Simulation summary

Task: estimate the ωB97M-V/SMD//B3LYP-D4 result for the aqueous cleavage of the Si-Cl bond of Si(SiH3)3-Cl (a cluster model of silicon after a halogen's etch) by water (helped by F⁻) (3 extra explicit H2O, [etchant] = 1 M, direct route, no adduct) (remark: this method missed its lab check; no saddle was found, so a constrained structure stands in for it).
Answer: electronic energy of the transition state relative to the separated reactants (Si-O forms, Si-Cl breaks and H transfer) -26.5 kJ/mol

Q: What does ωB97M-V/SMD//B3LYP-D4 give for the aqueous oxidation of the Ge-Ge bond of GeH2(GeH3)-GeH3 (a cluster model of germanium) by H2O2 with NH3 (3 extra waters included explicitly, relative to the preassociated etchant at 1 M, single-step oxidation path) (remark: this method missed its lab check; probably too high, as this functional overestimates saddles with a long O-O bond)?
A: The electronic energy of the transition state relative to the separated reactants (2 Ge-O bonds form, Ge-Ge breaks and O-O breaks) is 88.6 kJ/mol.